Calculated properties

Within PBE0-D3(BJ) on r2SCAN+rVV10 geometries, the reaction Si-O + NH3 → Si-NH2 + H-O of one molecule with one Si-O bond in amorphous SiO2 (at one 1.63 Å bond picked as typical, with the attacked Si bonded to 4 O, and the leaving O to 2 Si at an angle of 125° to the bond) (remark: the same calculation in r2SCAN+rVV10 missed its lab check on reaction energies; a learned potential made the glass; other bonds change too) is found to have a reaction energy (from the free gas and the empty glass, negative if favourable) of 0.95 eV.
Within optB88-vdW//rev-vdW-DF2, the reaction of adsorbed cyclo[CCHCH(O)CHCHCH] with adsorbed O to adsorbed cyclo[CCCH(O)CHCHCH] and OH on Mo(321) (remark: not checked against measurements) is found to have a reaction energy (each species adsorbed separately) of -0.09 eV.